DFT results

[DD-PBE0] substitutional chlorine impurity (Cl_O) in low-density (5.53 g cm⁻³) amorphous InGaZnO4, site-averaged (remark: a learned potential made the glass; not checked against measurements; some of its traps are shallow in r2SCAN, and may ionise in a larger cell): transition level below conduction band (+1/-1) = 0.07 eV